When Li<sub>2</sub>Cr<sub>3</sub>WO<sub>8</sub> (space group Cc, #9) is calculated with r2SCAN+U, the mean Bader charge (Li) is 0.89 e, the mean Bader charge (Cr) is 1.85 e, the mean Bader charge (W) is 2.90 e and the mean Bader charge (O) is -1.28 e.
When RbLuZnTe<sub>2</sub>S (space group Cmcm, #63) is calculated with r2SCAN+rVV10, the field gradient Vzz (Rb) is 2.82 ×10²¹ V/m², the field gradient's asymmetry (Rb) is 0.44, the quadrupole coupling size (Rb) is 9.10 MHz, the highest NQR line (Rb) is 4.69 MHz, the field gradient Vzz (Lu) is 6.11 ×10²¹ V/m² and the field gradient's asymmetry (Lu) is 0.77.
We ran GW (G₀W₀@r2SCAN) on LuBiO<sub>3</sub> (space group Pnma, #62) and found that its calculated least direct gap is 4.41 eV, its quasiparticle weight at valence top is 0.77, its quasiparticle weight at conduction bottom is 0.82, its calculated band gap with spin-orbit coupling is 3.95 eV and its calculated least direct gap with spin-orbit coupling is 3.95 eV.
We ran DFT (r2SCAN) on Ba<sub>2</sub>Pt<sub>3</sub>ZnSn<sub>4</sub> (space group P-4m2, #115) and found that its field gradient Vzz (Ba) is 4.03 ×10²¹ V/m², its field gradient's asymmetry (Ba) is 0.77, its quadrupole coupling size (Ba) is 23.0 MHz, its highest NQR line (Ba) is 12.6 MHz, its field gradient Vzz (Zn) is -2.15 ×10²¹ V/m² and its field gradient's asymmetry (Zn) is 0.00.